First-principles data

[r²SCAN+rVV10//rev-vdW-DF2] Mo(HCl)(NH)Cl3 adsorbate on the mixed molybdenum/nitrogen termination of beta-Mo2N(001) (remark: the same calculation in rev-vdW-DF2 missed its lab check): ΔEf [Mo(s), HCl(g), NH3(g), H2(g) reference] = -6.39 eV